At the r2SCAN+rVV10 level, Au_ad on free-standing ML 2H-MoSe2 shows a preferred charge state when the Fermi level lies at the middle of the band gap of 0.00 e.